DFT results

We ran r²SCAN on HSE06 geometries on a C atom occupying an O lattice site neighboring a Sc atom occupying a Hf lattice site (CO–ScHf) in baddeleyite-type hafnium oxide (charge 0, spin 1/2, on the O site with 3 Hf at a mean 2.08 Å, about C1 symmetry, nucleus: O with 4 Hf at 2.16 to 2.24 Å, 2.64 Å from the atom with the most spin) and found that its ¹⁷O quadrupolar coupling constant C$_{Q}$ is -1.04 MHz and its Voronoi spin population of the atom is 0.030 electrons.

We ran r²SCAN+rVV10 on the reaction O-SiH2I* + H2O2 → O-SiHI(OH)* + H2O (oxidant's insertion; following O-H* + SiH2I2 → O-SiH2I* + HI; the grafted Si is bonded to one O of the surface) on α-cristobalite SiO2(101) with 4.9 single silanols per nm² (1.63 nm² cell) (remark: not checked against measurements; a lower path may exist; other bonds change too) and found that its transition-state energy above the adsorbed reactants is 0.54 eV, its saddle-point energy relative to the reactant asymptote is -0.18 eV, its back-reaction barrier from the surface-bound products is 5.53 eV and its effective barrier with desorption included (largest climb from any state to a later one along the reaction path) is 1.41 eV.

We ran RPBE//rev-vdW-DF2 on SiFI3 adsorbed on the (131) surface of C54-phase TiSi2 with mixed Si/Ti termination (lattice parameters a < b < c) (remark: the same calculation in rev-vdW-DF2 missed its lab check; an adsorbate has partly split; close to its periodic image, so may depend on the cell's size; some starts fell apart, so it may be short-lived) and found that its chemisorption or physisorption energy (negative if bound) is -1.13 eV and its reaction energy of formation from gaseous HF, SiH$_{4}$, HI and H$_{2}$ is -3.94 eV.

We ran r²SCAN+rVV10 on rev-vdW-DF2 geometries on an ordered monolayer of the phosphonic acid C10H6F17O3P (R-PO(OH)2 → RPO3H* + ½ H2, R = 1H,1H,2H,2H-perfluorodecyl) on clean Ir(111) (surface density 2.62 molecules per nm², 1 in each cell) (remark: this kind of calculation missed its lab check; such changes were mostly too negative) and found that its ΔΦ is -1.32 eV.

When InGaZnO4 (R3m) with Re on 11.1% of the Zn sites (1.4×10²¹ cm⁻³) (crystal with Ga and Zn in separate layers, periodic array of neutral dopants, at the undoped r2SCAN lattice, site symmetry 1, no spin-orbit coupling) is calculated with LAK on r²SCAN geometries (remark: not checked against measurements; another form is close in energy, and other methods may prefer it), the computed mean energy of the third-lowest majority-spin Re d level in the gap (above the valence band edge) is 2.01 eV, the computed bottom of the third-lowest majority-spin Re d level in the gap (above the valence band edge) is 1.66 eV, the computed top of the third-lowest majority-spin Re d level in the gap (above the valence band edge) is 2.40 eV, the filling of the third-lowest majority-spin Re d level in the gap is 100 % and the share on Re of the third-lowest majority-spin Re d level in the gap is 60 %.

We ran LAK on r²SCAN geometries on a Ga atom (bonded to 4 O; 3.45 Å from the defect) at an O vacancy (charge 0; the missing O was bonded to 2 Ga and 1 Zn; nearest metals Ga at 1.3 Å, Ga at 1.5 Å, Zn at 2.6 Å, Zn at 3.1 Å and Zn at 3.1 Å) in amorphous gallium zinc oxide with an atomic Ga:Zn ratio of 1:5 (remark: such values missed their lab check; a learned potential made the glass; the sign means little, as η is near 1) and found that its ⁷¹Ga QCC (C_Q) is -13.9 MHz.

We ran PBE0-D3(BJ)//ωB97X-D3(BJ) on the gas-phase protolysis SiCl4 + CH3SH → SiCl3SCH3 + HCl and found that its ΔH of reaction at 298 K is 19.9 kJ mol⁻¹.

When BF3 adsorbed on fluorinated bixbyite Y2O3(111), with 3.1 bridging F per nm² (coverage 0.52 per nm², intact) is calculated with r²SCAN+rVV10, the surface distortion energy is 0.52 eV, the adsorbate contribution to the deformation energy is 2.23 eV, the interaction energy of adsorbate and substrate frozen in their adsorbed geometries is -5.61 eV, the nonlocal vdW term of the adsorption energy is -0.23 eV, the adsorption-induced change in zero-point energy is 0.03 eV and the highest harmonic vibrational frequency of the adsorbate is 1102 cm^-1.

We ran r2SCAN meta-GGA on gallium nitride in F-43m, No. 216 ([110] tensile deformation with full transverse and shear relaxation) and found that its E$_{strain}$ at tensile strain ε = 30% is 480.8 meV atom⁻¹ and its E$_{strain}$ at tensile strain ε = 32.5% is 527.6 meV atom⁻¹.

When a Zn atom (bonded to 5 O; to 4 O without the defect; 2.28 Å from the defect) at an O vacancy (charge +2; the missing O was bonded to 3 In and 1 Zn; nearest metals In at 2.0 Å, Zn at 2.3 Å, In at 2.4 Å, In at 2.7 Å and In at 3.5 Å) in amorphous In-Zn oxide (In:Zn = 1:3) is calculated with r2SCAN meta-GGA (remark: such values missed their lab check; a learned potential made the glass; includes a lasting rearrangement of the glass), the C_Q (e²qQ/h) of ⁶⁷Zn is 10.5 MHz and the quadrupolar asymmetry is 0.69.

We ran LAK on r²SCAN geometries on the O atom (of those within 4 Å) whose 1s level changes most at an O vacancy holding one H (charge -1; with two electrons trapped on metals) in amorphous In-Ga-Zn oxide (In:Ga:Zn = 4:2:3) (remark: such values missed their lab check; a learned potential made the glass; most sites may ionize in a larger cell; some sites include a lasting rearrangement of the glass; most sites are probably less stable than at charge +1) and found that its ¹⁷O quadrupole coupling constant magnitude C_Q averaged over the 3 sites where the ¹⁷O bonds to 1 In, 1 Ga and 1 Zn is 4.49 MHz.

We ran DFT (PBEsol) on the band of the symmetric C-H stretch of CH3 bonded to Si (3 modes per cell) at the reacting site after the step SiMe3(NMe2) → SiMe3* + NMe2* on bare monoclinic ZrO2(-111) (1.3 nm² cell) (remark: the product may have lower forms) and found that its mean bond distance of the stretching bonds is 1.104 Å.

When a F atom occupying an O lattice site neighboring a Mg atom occupying an Al lattice site (FO–MgAl) in α-alumina (charge -1, spin 1/2, about C1 symmetry, nucleus: Al with 5 O at 1.83 to 2.04 Å, with the most spin) is calculated with r²SCAN on HSE06 geometries (remark: this charge is never the stable one), the ²⁷Al quadrupolar coupling constant is -7.88 MHz and the Voronoi spin population of the atom is 0.291 electrons.

When an In atom (bonded to 6 O; 3.94 Å from the defect) at an O vacancy (charge +2; the missing O was bonded to 1 In and 2 Ga; nearest metals In at 2.2 Å, Ga at 2.4 Å, Ga at 3.2 Å, In at 3.7 Å and Ga at 3.8 Å) in amorphous In-Ga-Zn oxide (In:Ga:Zn = 3:2:1) is calculated with r2SCAN meta-GGA (remark: not checked against measurements; a learned potential made the glass; without the cell's charged background, about 0.2 eV higher per unit of positive charge; with the core hole its sign may differ), the initial-state contribution to the In 1s binding energy shift from the average over In atoms in the defect-free film is 0.05 eV and the initial-state chemical shift of the In 1s XPS binding energy from the same atom's defect-free value is 0.14 eV.

When a substitutional In impurity neighboring a substitutional Te impurity (InSi–TeSi) in silicon (charge 0, spin 1/2, about C3v symmetry, nucleus: Si with 4 Si at 2.35 to 2.36 Å, 5.75 Å from the atom with the most spin, mean of 3 alike) is calculated with HSE06 hybrid DFT (remark: the cell is far too small for this state; the isotropic part lacks core polarization), the ²⁹Si a$_{iso}$ is -22.7 MHz and the silicon-29 dipolar hyperfine coupling constant (A∥ − A$_{iso}$)/2 is -0.21 MHz.

When sulfur on the oxygen site near the a-HfO$_{2}$/1L-WS$_{2}$ interface (3-coordinated site (all Hf) in amorphous HfO$_{2}$, 6.0 Å away from interface 1) is calculated with HISS (remark: one site in one model; a metastable level in HSE06; the same calculation in HSE06 missed its lab check), the trap energy above the valence band of 1L WS$_{2}$, +2/+1 transition is 1.32 eV and the trap energy above the valence band of 1L WS$_{2}$, +1/0 transition is 0.07 eV.

When the reaction Rh(EtCp)(cod)* + O* → Rh(cyclo[CH2CH2CHCHCH2CHCHCH])(EtCp)* + OH* on Rh(100) (cod: 1,5-cyclooctadiene) is calculated with harmonic transition-state theory on optB88-vdW//rev-vdW-DF2 (remark: the same calculation in rev-vdW-DF2 missed its lab check on barriers; an adsorbed state has a lower form, perhaps behind a barrier; a lower path, on which other bonds change too, may exist), the log10 of the forward rate constant in s⁻¹ at 200 °C, per site at unit coverages is -1.2, the log10 of the forward rate constant in s⁻¹ at 300 °C, per site at unit coverages is 1.3 and the log10 of the forward rate constant in s⁻¹ at 400 °C, per site at unit coverages is 3.0.

When Si in place of Hf at the 180° domain wall on (010) in polar orthorhombic (Pca21) Hf0.5Zr0.5O2 (with the tetragonal pattern kept and the polar layers in register, cations ordered in planes that alternate along c, at -1% biaxial strain across the polar axis, charge 0, defect at (0, 0, 0) of the non-polar parent's cell, one defect per 53 Å² of wall, wall moving with oxygen staying in its cation tetrahedron) is calculated with PBEsol on r²SCAN+rVV10 geometries (remark: not checked against measurements; the wall slides freely from some places; an upper bound), the E$_{a}$ for domain-wall motion past the defect (overall, easy direction) is 0.891 eV and the overall energy barrier for the domain wall to pass the defect, harder direction is 0.891 eV.

When *HCHO → *CH$_{2}$ + *O on CO*-precovered Ru(0001), 9.8 CO* nm⁻² (in-plane cell area 1.02 nm²) is calculated with optB88-vdW//rev-vdW-DF2 (remark: the same calculation in rev-vdW-DF2 missed its lab check on clean surfaces' barriers; any barrier to entering the layer is left out), the apparent activation barrier, referenced to the gas-phase reactant is -0.05 eV.

We ran HSE06 hybrid DFT on O-site N near the a-Al$_{2}$O$_{3}$/a-InGa$_{3}$Zn$_{2}$O$_{8}$ interface (3-coordinated site (all Al) in amorphous Al$_{2}$O$_{3}$, 0.7 Å away from interface 1) (remark: one site in one model; includes a wider rearrangement of the stack; not converged with the cell's size; this method missed its lab check) and found that its U_eff (q = +1) is 0.93 eV and its U_eff (q = 0) is 0.15 eV.

When an O atom (bonded to 2 In, 1 Ga and 1 Zn at 1.85 to 2.50 Å) in amorphous 2:1:3 indium-gallium-zinc oxide (defect-free, melt-quenched sample 4) is calculated with r²SCAN with semicore states (remark: such values missed their lab check; a learned potential made the glass; the sign means little, as η is near 1), the ¹⁷O quadrupole coupling constant (C_Q) is 3.89 MHz.

We ran HSE06 on r²SCAN+rVV10 geometries on antipolar Pbca-HfO$_{2}$ with 12.5% of the host cations replaced by titanium (in-plane lattice fixed to the polar phase's (001) plane at 0% biaxial strain, most stable orientation of this phase, one Hf$_{28}$Ti$_{4}$O$_{64}$ special quasirandom structure) (remark: not checked against measurements) and found that its HOMO energy relative to the polar Pca2_1 film, anion-aligned is -0.10 eV and its conduction band minimum relative to that of the polar Pca21 film (aligned at the anions) is -0.11 eV.

We ran HSE06 on r²SCAN geometries on an In atom (with a share of the trapped electrons; neighbours O at 2.12 and 2.16 Å; H at 1.82 Å; nearest metal In at 2.86 Å; 1.44 Å from the defect) at an O vacancy holding one H (charge -1; as H on metal; the missing O was bonded to 3 In; nearest metals In at 1.4 Å, In at 2.2 Å, In at 2.6 Å, In at 3.6 Å and Ga at 3.8 Å) in amorphous 4:1:1 indium-gallium-zinc oxide (remark: such values missed their lab check, which had only other elements; a learned potential made the glass; metals trap two of the electrons, and in HSE06 such forms are almost never as stable as charge +1; includes a lasting rearrangement of the glass) and found that its ¹¹⁵In C_Q is -323 MHz and its quadrupolar asymmetry is 0.65.

When the ligand transfer F* + SiCl3(CH3) → Cl* + SiFCl2(CH3), which hands Cl to a top Ga atom (originally bonded to 5 F) on GaF$_{3}$(01-12) at its fivefold site (surface area of 2.01 nm² per cell) is calculated with r²SCAN+rVV10 (remark: not checked against measurements), the reactant adsorption energy before reaction (negative means binding) is -0.91 eV and the energy of the adsorbed products relative to the separated reactants, before desorption is -1.48 eV.